Computed values

r2SCAN+rVV10 run on ScSn6Te8 (space group R-3, no. 148) finished: bulk modulus = 22 GPa
r²SCAN run on quadruple perovskite SrCu3Fe4O12 (space group Im-3, no. 204) finished: largest atomic moment = 3.16 μB, magnetisation = 0.79 T, size of the spin polarisation at Fermi level = 77 %, lead of parallel spins over the best other order = 29 meV per magnetic atom